DFT results

HSE06 run on Ba2Rh5Ge4 (space group Fmmm), neutral N interstitial, 33-atom cell finished: near-Fermi-level density of states (DOS, window half-width ≈ 0.4 eV) = 0.295 states/eV per atom
LAK run on Sc5Ge3 (space group P63/mcm) finished: near-Fermi-level density of states (DOS, window half-width ≈ 0.4 eV) = 0.536 states/eV per atom
HSE06 run on Ag₈Rh (space group I4/mmm), neutral silver vacancy defect (Vac_Ag) (next to 11 Ag and 1 Rh), 27-atom cell finished: near-Fermi-level density of states (DOS, window half-width ≈ 0.4 eV) = 0.337 states/eV per atom
HSEsol run on Al₂AgTi (space group I4̄m2), neutral aluminum-on-silver antisite (Al_Ag), 36-atom cell finished: near-Fermi-level density of states (DOS, window half-width ≈ 0.4 eV) = 0.595 states/eV per atom
PBEsol run on RhHg2 (space group P4/mmm), neutral Rh vacancy, 24-atom cell finished: near-Fermi-level density of states (DOS, window half-width ≈ 0.4 eV) = 0.418 states/eV per atom
HSE06 run on γ-AlTi, iron on the aluminum site (Fe_Al), 1 in 16 finished: near-Fermi-level density of states (DOS, window half-width ≈ 0.4 eV) = 0.571 states/eV per atom
HSEsol run on ZnCu₃Ni₄ (space group I4/mmm), gallium on the zinc site (Ga_Zn), 1 in 4 finished: near-Fermi-level density of states (DOS, window half-width ≈ 0.4 eV) = 0.323 states/eV per atom
SOGGA run on WIr2In (space group P4/mmm), Ag substituting for In, 1 in 8 finished: near-Fermi-level density of states (DOS, window half-width ≈ 0.4 eV) = 0.480 states/eV per atom
HISS run on Hf4Ti2PdSb (space group Pm) finished: near-Fermi-level density of states (DOS, window half-width ≈ 0.4 eV) = 0.639 states/eV per atom, mixing energy relative to Ti₆PdSb and Hf₆PdSb in the Pm3̄ structure = 23.96 meV atom⁻¹
HSE06 run on rock-salt InP, silver on the indium site (Ag_In), 1 in 16 finished: near-Fermi-level density of states (DOS, window half-width ≈ 0.4 eV) = 0.352 states/eV per atom
SOGGA run on ordered Zr₀.₈Ti₀.₂In (space group P4/mmm), neutral zirconium vacancy defect (Vac_Zr) (site 2 of 2), 40-atom cell finished: near-Fermi-level density of states (DOS, window half-width ≈ 0.4 eV) = 0.731 states/eV per atom
BLYP run on AuGeAs₂ (space group I4̄2d) finished: near-Fermi-level density of states (DOS, window half-width ≈ 0.4 eV) = 0.412 states/eV per atom